Calculated properties

The 189Os Mössbauer spectrum of RuOsSb4 (P2/m) was studied in r2SCAN, where its Os quadrupole coupling constant equals 24.71 mm/s, its Os-site Vzz equals 34.7 ×10²¹ V/m² and its η of the EFG at Os equals 0.64.
hexagonal MgV6P4 (P-6m2, No. 187) was studied in r2SCAN, where its spin-wave stiffness equals 1340 meV Å² and its exchange stiffness A equals 5.8 pJ/m.